First-principles data

formula & symmetry & case & theory & surface energy γ [J/m2] \\
\hline
CrB-type TaB & - & (041) face & r2SCAN & 3.6 \\
In7Sr2 & P-3m1 & (0001) face & r2SCAN & 0.6 \\
AlB2-type ScB2 & - & (0001) face & r2SCAN & 3.4 \\
HfY2O5 & Cmcm & (110) face & r2SCAN & 0.9 \\
MgNa2Br4 & Cmmm & (100) face & r2SCAN & 0.2 \\
Fe4Mn & Fmmm & (113) face & r2SCAN & 2.3 \\
AlNaK2O3 & C2/m & (010) face & r2SCAN & 0.6 \\
NiTh2C & Cmcm & (101) face, no spin & r2SCAN & 1.1 \\
tetragonal Mn2RhSn & I-4m2 & (001) surface & r2SCAN & 1.4 \\
Ti3TaIn2N2 & P3m1 & (10-11) surface & r2SCAN & 1.6 \\
LiCdSb & F-43m & (211) surface & r2SCAN & 0.5 \\
Th2LaSi6 & P6/mmm & (21-30) face & r2SCAN & 0.9 \\